Computed values

When the band of the Si-O stretch of OH bonded to Si (mixed with the bend of OH bonded to Si; motion of the slab's own bonds; the higher in wavenumber of 2 such; 2 modes per cell) at the reacting site after the step O-H* + Si(nPr)(OMe)3 → O-Si(OMe)3* + C3H8 on amorphous SiO2 surface with 4.1 OH groups per nm² (1.5 nm² supercell) is calculated with r2SCAN+rVV10 (remark: such values missed their lab check in r2SCAN+rVV10; one small patch, and a learned potential made the glass; the product may have lower forms), the lower end of the band's harmonic frequency range is 985 1/cm, the harmonic wavenumber of the highest mode in the band is 1001 1/cm, the vibrational wavenumber (harmonic, probing field normal to the surface) is 1000 1/cm and the ω_harm (E ∥ surface) is 986 1/cm.
When the product complex of the gas-phase protolysis Rh(EtCp)(CO)2 + CH3SH → Rh(CH3S)(CO)2 + EtCpH (singlet; EtCpH: 1-ethylcyclopentadiene) is calculated with PW6B95-D3(BJ)//ωB97X-D3(BJ) (remark: not checked against measurements), the enthalpy relative to the separated reactants at 298 K is 15.1 kJ/mol.
We ran harmonic transition-state theory on RPBE//rev-vdW-DF2 on SiCl3CH3* → CH3* + SiCl3* on Co/Si-terminated CoSi2(110) (remark: a lower path, on which other bonds change too, may exist) and found that its log10 of the reverse rate coefficient in s⁻¹ per surface site at 300 °C, for unit coverages of the reacting species is -6.6 and its log10 of the fraction of gas-phase collisions with the surface that lead to reaction at 300 °C is -25.2.
We ran r2SCAN+rVV10//rev-vdW-DF2 on the reaction CH3OH* → CH2OH* + H* on Ru(0001) precovered with 1.3 dmpd per nm² (1.59 nm² cell, dmpd: 2,4-dimethylpentadienyl) (remark: the same calculation in rev-vdW-DF2 missed its lab check on clean surfaces' barriers) and found that its activation energy (E_a) relative to the adsorbed reactant state is 0.68 eV and its activation energy of the reverse reaction from the separately adsorbed products is 0.88 eV.
When the transition state of hydrogen in-diffusion at the Si–Ti-terminated TiSi(210) surface (axes b < c < a, 1.0 H atoms/nm², between its most stable site on the surface and that up to 2.15 Å deep) is calculated with rev-vdW-DF2, the lower transverse-mode frequency of hydrogen in the rigid-lattice approximation is 1149 1/cm and the H vibrational frequency (higher of two transverse modes, frozen lattice) is 1820 1/cm.
We ran r2SCAN on r2SCAN+rVV10 geometries on a Br atom (bonded to Ti, and to 2 Mo of the surface; one of 2 alike) of intact adsorbed TiBr4 on bare Mo(110) (coverage 0.89 per nm²) (remark: partly dissociated, with a bond stretched by over 18%; at best metastable, as a reacted form is lower) and found that its ground-state partial charge on Br from Bader analysis is -0.63 e, its Bader charge on Br in the core-hole state, including the charge of the hole is -0.08 e and its adsorbate's uptake of Bader electrons in response to core ionisation (overstates the charge transfer) is 0.62.
When an In atom (neighbours O at 2.14, 2.15, 2.16, 2.18 and 2.34 Å; H at 1.96 Å; nearest metal In at 3.25 Å; 1.96 Å from the defect) at an O vacancy holding two H (charge +2; as one H on metal and a hydroxyl; the missing O was bonded to 4 In; nearest metals In at 2.1 Å, In at 2.1 Å, In at 2.4 Å, In at 2.6 Å and In at 3.5 Å) in am-In2O3 is calculated with r²SCAN (remark: not checked against measurements; a learned potential made the glass; without the cell's charged background, about 0.2 eV higher per unit of positive charge; with the core hole its sign may differ), the initial-state In 1s binding energy relative to the average for indium in the defect-free film is 0.46 eV and the In 1s binding energy shift without final-state effects, relative to the same atom in the absence of the defect is 0.28 eV.
We ran rev-vdW-DF2 on the reaction Al(CH3)(Cp)* → Al(CH3)* + (Cp)* on Al-terminated D023-ZrAl3(110) (remark: this method missed its lab check; no saddle, as the path falls straight to the products; the top lies below the separated reactants or products) and found that its maximum energy along the proposed reaction path, relative to the adsorbed reactant is -0.07 eV.
We ran RPBE on rescaled r2SCAN geometries on an added oxygen atom in amorphous Ni55W45 (in one cell, at the highest saddle of the easiest endless path, with nearby atoms Ni 1.85, W 2.04, W 2.05, W 2.07, Ni 2.14, W 2.49 Å away, without zero-point energy) (remark: not checked against measurements; the glass itself settled at a site, which makes this unsure; a most stable site has a host atom moved to another place, and a lower one may have been missed; for H in metallic glasses such barriers are mostly above the measured ones; a learned potential made the glass) and found that its activation energy for diffusion Q_d is 1.67 eV.
When an isolated slab with 5 metal-atom layers built from bulk non-polar Pbcn ZrO2 in the (111) orientation (Miller indices referred to a 5.0 × 5.6 × 5.2 Å cell, 1 HF adsorbed per 48 Å² surface cell on each side) is calculated with r2SCAN+rVV10 (remark: not checked against measurements; the Pbcn crystal isn't quite a minimum; it may have no barrier to the lower form; sensitive to the arrangement of H; only metastable), the ⟨M–O⟩ bond length of 4-coordinated O at the higher-vacuum-level termination is 2.24 Å, the average partial charge (Bader) of O with cation coordination number 4 at the higher-vacuum-level termination is -1.35 e, the average cation–OH bond length for OH coordinated to 2 cations on the higher-vacuum-level face is 2.19 Å and the mean Bader charge on OH coordinated to 2 cations on the higher-vacuum-level side is -0.69 e.
When the band of the antisymmetric Ge-H stretch of GeH3 bonded to Si (one mode per cell) at the reacting site after the step GeH4(g) → GeH3* + H* (at the two atoms of one dimer (bare Si and bare Sn)) on clean (2 × 1) Si(001) surface (2.4 nm² supercell) is calculated with GGA-PBEsol (remark: the product may have lower forms), the harm. freq. is 2088 1/cm.
We ran HSE on the (S_{O}–V_{O}) defect complex in rhombohedral perovskite LaAlO3 (lowest-energy structure on the migration pathway) (remark: rough, as the host's stress is far from linear; a rival form or path lies close; not checked against measurements) and found that its defect relaxation volume in charge state +2 at E_F = E_VBM is 16.6 Å^3 and its relaxation volume ΔV_rel of the +2 charge state, Fermi energy at the conduction band edge is 13.7 Å^3.
We ran PBEsol ΔSCF on r2SCAN+rVV10 geometries on a C atom (in C12H9Co2O6; bonded to O and Co; C-O 1.14 Å, C-Co 1.77 Å; one of 3 alike) of reacted dicobalt hexacarbonyl tert-butylacetylene (split into C12H9Co2O6 (on N and Si) and H (on N)) on bare β-Si3N4(0001) (coverage 0.67 per nm²) (remark: not checked against measurements; the surface is metastable, as it has a lower form; other products may be lower; less sure, as electrons probably drifted into a level that the hole pulls down) and found that its core-level C 1s binding-energy shift (relative to C bonded to O and Co in gaseous CCTBA, a mean over 6 such atoms) is -1.16 eV.
When the (Si_{C}–V_{C}) defect complex in 4H-SiC (4H structure, charge state -1, defect point group C1) is calculated with HSE06 at r2SCAN's lattice, the average distance between the defect Si atom and 4 neighboring Si atoms is 2.191 Å.
We ran r2SCAN on HSE06 geometries on the (Li_{Ga}–Sn_{Ga}) defect complex in beta-Ga2O3 (charge +1, spin 1, on the Ga site with 4 O at a mean 1.84 Å and the Ga site with 6 O at a mean 2.00 Å, about Cs symmetry, nucleus: Ga with 6 O at 1.93 to 2.07 Å, 2.01 Å from the atom with the most spin, mean of 2 alike) and found that its ⁶⁹Ga quadrupole coupling constant is 10.6 MHz and its spin density integrated over the atom's Voronoi cell is -0.007 electrons.
When vacancy-mediated migration of zinc in ZrB2 [P6/mmm, #191] (substitutional on the Zr site, paired with V_Zr) is calculated with RPBE on r2SCAN geometries (remark: not checked against measurements; may not be converged with the cell's size), the vacancy–solute binding energy, positive for attraction is -0.15 eV.
We ran r²SCAN on vacancy-mediated migration of cobalt in NbSi2 [P6222, #180] (substitutional on the Si site, paired with V_Si) (remark: not checked against measurements) and found that its vacancy–solute binding energy, positive for attraction is 0.27 eV.
We ran PBEsol ΔSCF on r2SCAN+rVV10 geometries on a C atom (bonded to 3 H and C) of intact adsorbed BuSH on surface-fluorinated (-111)-oriented monoclinic HfO2 (fluorine areal density 18.3 nm⁻²) (θ = 0.76 nm⁻²) (remark: its lab check passed, but had no case like this; the surface is metastable, as it has a lower form; a bond of the surface opens) and found that its BE(C 1s) relative to E_vac of the surface prior to adsorption (single-line experimental calibration) is 290.31 eV.
When the (Ca_{Al}–Ca_{Al}) defect complex in 2H-AlN (charge -1, spin 1/2, about Cs symmetry, nucleus: Al with 4 N at 1.87 to 1.90 Å, 4.5 Å from the atom with the most spin, mean of 2 alike) is calculated with HSE (remark: the sign means little, as η is near 1), the ²⁷Al C_Q is -2.37 MHz and the quadrupolar asymmetry parameter η_Q is 0.97.
We ran r²SCAN on a Zn atom (bonded to 4 O at 1.97 to 2.04 Å) in amorphous oxide with a metal composition of In:Ga:Zn = 1:4:1 (melt-quench model no. 6, without defects) (remark: such values missed their lab check; a learned potential made the glass) and found that its ⁶⁷Zn quadrupolar coupling constant C_Q is 30.4 MHz and its η_Q is 0.42.
When an O atom (neighbours Ga at 1.91 Å (which has 4 O), Zn at 1.97 Å (4 O), Zn at 2.09 Å (4 O), Zn at 2.21 Å (4 O)) in amorphous gallium-zinc oxide (1:2 Ga:Zn) (quenched sample no. 5, free of defects, convolved with a 1 eV broadening function, energies calibrated on the observed peak of ZnO) is calculated with LAK with a full core hole on r2SCAN geometries (remark: such values missed their lab check; a learned potential made the glass), the rising-edge energy at 0.25 Mb in the O K-edge absorption spectrum is 532.14 eV, the center of mass of the O K-edge XAS spectrum between 528 and 548 eV is 538.19 eV, the 1st peak energy in O K-XANES (of 3 peaks) is 534.5 eV, the O K-edge absorption peak energy (2nd of 3 peaks) is 537.2 eV and the energy position of peak 3 of 3 in the O K-edge absorption spectrum is 541.7 eV.
When the band of the Mo-F stretch of F bonded to Mo (the higher in wavenumber of 2 such; one mode per cell) at the reacting site before the step O-H* + O-MoF5* → (O)2MoF4* + HF (earlier: MoF6 binds at O-H and loses F as HF) on α-Al2O3(0001) (hydroxylated, bridging OH: 15.3 nm⁻²) (1.4 nm² supercell) is calculated with GGA-PBEsol, the mean length of the bonds involved in the stretch is 1.871 Å.
When gaseous C2F5CH=CH2 (name: 3,3,4,4,4-pentafluoro-1-butene) is calculated with binary-encounter-Bethe (BEB) theory on G0W0 levels//ωB97X-D3(BJ) (remark: not checked against measurements), the position of the maximum in the electron ionisation cross-section is 105 eV.
When the gas-phase ligand exchange Hf(N(CH3)2)4 + Zn(C2H5)2 → Hf(N(CH3)2)3(C2H5) + Zn(N(CH3)2)(C2H5) is calculated with PW6B95-D3(BJ)//ωB97X-D3(BJ) (remark: not checked against measurements), the ΔH_r(T = 298 K) is 69.4 kJ/mol.